## TiNiGeSi [Pmn21], (100) surface, 3.9 Å film
DFT-PBE results
remark: doubtful
density of states within about 0.2 eV of the Fermi level: 0.666 states/eV per atom

## umangite (Cu3Se2)
r²SCAN+D3(BJ) results
density of states within about 0.2 eV of the Fermi level: 0.818 states/eV per atom

## NiAs-type nickel(II) telluride (10-10), 3.4 Å thick film
WC results
density of states within about 0.2 eV of the Fermi level: 0.694 states/eV per atom

## AgRu (11-20) [P-6m2, no. 187], 6.7 Å thick film
RPBE results
density of states within about 0.2 eV of the Fermi level: 0.992 states/eV per atom

## FeCoNi (11-20) [P3m1, no. 156], 3.7 Å thick film
DFT-PBEsol results
density of states within about 0.2 eV of the Fermi level: 1.336 states/eV per atom
spin polarisation near the Fermi level: -71.23 %
largest spin moment on one atom: 2.870 μB

## bcc iron (110), 13.8 Å thick film
DFT (LDA) results
density of states within about 0.2 eV of the Fermi level: 1.062 states/eV per atom
spin polarisation near the Fermi level: 24.30 %
largest spin moment on one atom: 2.496 μB

## NiAuSn2 [P-3m1, no. 164]
RPBE results
density of states within about 0.2 eV of the Fermi level: 0.471 states/eV per atom
mean Fermi velocity: 7.146 10⁵ m/s

## Fe5Co [Cmmm, no. 65]
DFT-PBE results
density of states within about 0.2 eV of the Fermi level: 0.903 states/eV per atom
spin polarisation near the Fermi level: 17.30 %
largest spin moment on one atom: 2.503 μB

## GdYN2 [P4/mmm, no. 123]
DFT (LDA) results
density of states within about 0.2 eV of the Fermi level: 0.043 states/eV per atom
spin polarisation near the Fermi level: 54.10 %
largest spin moment on one atom: 6.892 μB

## Al (aluminum) [R-3m, no. 166], (10-11) slab, 17.5 Å thick film
DFT-r2SCAN results
density of states within about 0.2 eV of the Fermi level: 0.245 states/eV per atom

## HfW (110) [Pm-3m, no. 221], 9.3 Å thick film
DFT (LDA) results
density of states within about 0.2 eV of the Fermi level: 1.353 states/eV per atom

## fluorite-type CoSi2 [Fm-3m], (110) surface, 3.8 Å film
DFT-PBE results
density of states within about 0.2 eV of the Fermi level: 0.653 states/eV per atom

## YMnAl (100) [P4/nmm, no. 129], 10.5 Å thick film
DFT-r2SCAN results
density of states within about 0.2 eV of the Fermi level: 0.740 states/eV per atom
spin polarisation near the Fermi level: -14.11 %
largest spin moment on one atom: 3.212 μB

## ZrSi2 [Cmcm], (001) surface, 7.4 Å film
DFT (LDA) results
density of states within about 0.2 eV of the Fermi level: 0.406 states/eV per atom

## SiTe2 [P-3m1], sheet, 3 layers
LDA (VWN) results
density of states within about 0.2 eV of the Fermi level: 0.487 states/eV per atom

## Mo2Re [Fmmm, no. 69]
DFT (LDA) results
density of states within about 0.2 eV of the Fermi level: 0.888 states/eV per atom
mean Fermi velocity: 6.536 10⁵ m/s

## Ca2N (dicalcium nitride) [R-3m, no. 166], (11-20) slab, 8.9 Å thick film
optB86b-vdW results
density of states within about 0.2 eV of the Fermi level: 0.354 states/eV per atom

## B20 MnSi [P213], (001) surface, 9.0 Å film
DFT-PBE results
density of states within about 0.2 eV of the Fermi level: 0.553 states/eV per atom
spin polarisation near the Fermi level: -35.12 %
largest spin moment on one atom: 2.668 μB

## ZrTiN2 [R-3m, no. 166]
DFT-PBEsol results
density of states within about 0.2 eV of the Fermi level: 0.397 states/eV per atom

## CdAl [R-3m, no. 166]
PBEsol+D3(BJ) results
density of states within about 0.2 eV of the Fermi level: 0.353 states/eV per atom

## CsNaAu2 (110) [P4/mmm, no. 123], 8.3 Å thick film
DFT-PBEsol results
density of states within about 0.2 eV of the Fermi level: 0.109 states/eV per atom

## Ni (nickel), (111)-oriented slab, thickness: approx. 10 Å
DFT-PBE results
density of states within about 0.2 eV of the Fermi level: 1.759 states/eV per atom
spin polarisation near the Fermi level: -80.50 %
largest spin moment on one atom: 0.720 μB

## NaHg2 (10-11) [P6/mmm, no. 191], 10.7 Å thick film
DFT-PBEsol results
density of states within about 0.2 eV of the Fermi level: 0.380 states/eV per atom

## NiH [Fm-3m], (110) surface, 5.3 Å film
DFT-PBE results
remark: doubtful
density of states within about 0.2 eV of the Fermi level: 0.638 states/eV per atom

## NiIrSi2 [Pmn21], (100) surface, 3.4 Å film
DFT-PBEsol results
density of states within about 0.2 eV of the Fermi level: 0.718 states/eV per atom

## Ti2Ga, (10-10)-oriented slab, thickness: approx. 8 Å
DFT-r2SCAN results
density of states within about 0.2 eV of the Fermi level: 1.484 states/eV per atom

## Pb (metallic lead), (001)-oriented slab, about 7 Å thick, with antimony in place of the outermost lead
DFT-PBE results
density of states within about 0.2 eV of the Fermi level: 0.697 states/eV per atom

## Au5CuSn6 (10-10) [P-3m1, no. 164], 7.6 Å thick film
DFT-PBE results
remark: doubtful
density of states within about 0.2 eV of the Fermi level: 0.596 states/eV per atom

## Au3Cu, (111)-oriented slab, about 9 Å thick, with mercury in place of the outermost gold
DFT-PBEsol results
remark: doubtful
density of states within about 0.2 eV of the Fermi level: 0.250 states/eV per atom

## MnFe6 [C2/m]
DFT-r2SCAN results
density of states within about 0.2 eV of the Fermi level: 0.631 states/eV per atom
spin polarisation near the Fermi level: 15.15 %
largest spin moment on one atom: 2.531 μB

## Li (lithium metal), (110)-oriented slab, thickness: approx. 11 Å
DFT-r2SCAN results
density of states within about 0.2 eV of the Fermi level: 0.476 states/eV per atom

## δ′-niobium mononitride (10-10) [P6_3/mmc, no. 194], 10.2 Å thick film
DFT-PBEsol results
density of states within about 0.2 eV of the Fermi level: 0.502 states/eV per atom